{"formula": "Gd3MoO7", "sg": "P2_12_12_1, #19", "xc": "r2SCAN+U shifted to the HSE06 gap", "long-wavelength refractive index": 2.22, "clamped-ion dielectric permittivity ε(∞)": 4.94, "real part of the complex refractive index at 589 nm": 2.35, "birefringence in the long-wavelength limit": 0.073, "refractive-index anisotropy at 589 nm": 0.086, "direct absorption edge (α = 1 μm⁻¹) [eV]": 2.20}
{"formula": "PbMnVCl6", "sg": "P-31c", "xc": "r2SCAN+U+rVV10", "separation of the two highest valence bands in the VBM spin channel [eV]": 0.00}
{"formula": "CaMnP2O7 (calcium manganese pyrophosphate)", "sg": "P-1, #2", "xc": "r2SCAN+U", "separation of the two highest valence bands in the VBM spin channel [eV]": 0.00}
{"formula": "KAu2UI8", "sg": "P-1, #2", "xc": "r2SCAN+rVV10", "net spin moment [Bohr magnetons per atom]": 0.00}